Calculated properties

* monoclinic InGa2AlO6 (space group Cm), neutral In_Ga (4-fold site), 30-atom cell, from the pure elements: GGA-PBEsol (remark: doubtful: it includes the strain energy of another functional's geometry) formation energy 1.54 eV
* orthorhombic Mg5ZnCdSe7 (space group Imm2), neutral Vac_Mg (site 3 of 5), 28-atom cell, from the pure elements: PET-MAD-S 1.6 (machine-learned potential) formation energy 4.34 eV
* monoclinic InGa2Al2Sb5 (space group Cm), neutral Vac_Sb (next to 1 Al and 3 In), 30-atom cell, from the pure elements: GGA-PBE (remark: doubtful) formation energy 1.70 eV
* trigonal Ge2Si (space group P3m1), neutral Vac_Si (site 4 of 4), 48-atom cell, Ge-rich: PET-OMat-S (machine-learned potential) formation energy 2.35 eV
* tetragonal silver indium selenide, neutral In_Ag, 32-atom cell, from the pure elements: r²SCAN formation energy 0.87 eV
* rhombohedral BAlSb2 (space group R3m), neutral Vac_Sb (next to 1 Al and 3 B), 28-atom cell, from the pure elements: GGA-PBE formation energy 3.30 eV
* FeCo2PtNi4 (space group P-4m2), neutral Pt-on-Fe antisite, 32-atom cell, from the pure elements: PET-OMat-S (machine-learned potential) formation energy -0.02 eV
* orthorhombic SnSi3Ge4 (space group Amm2), neutral Si_Sn, under -2% of biaxial strain in the (001) plane, 32-atom cell, from the pure elements: SCAN (remark: doubtful: it includes the strain energy of another functional's geometry) formation energy -0.33 eV
* tetragonal Ba4Zr3SnO12 (space group P4/mmm), neutral Vac_Zr (site 1 of 2), 40-atom cell, from the pure elements: r2SCAN+rVV10 (remark: doubtful: it includes the strain energy of another functional's geometry) formation energy 17.96 eV
* tetragonal AuAg9InSn (space group P4mm), neutral Au_Ag (next to 8 Ag, 2 Au and 2 Sn), 24-atom cell, from the pure elements: AM05 (remark: doubtful: it includes the strain energy of another functional's geometry) formation energy -0.11 eV
* hexagonal TaNb2P3 (space group P-6m2), neutral Vac_P (next to 6 Nb), 24-atom cell, from the pure elements: vdW-DF-cx (remark: doubtful: it includes the strain energy of another functional's geometry) formation energy 4.47 eV
* trigonal sodium disulfide (NaS) (space group P31m), neutral Vac_S (site 2 of 2), 36-atom cell, S-rich: vdW-DF-cx (remark: doubtful: it includes the strain energy of another functional's geometry) formation energy 0.85 eV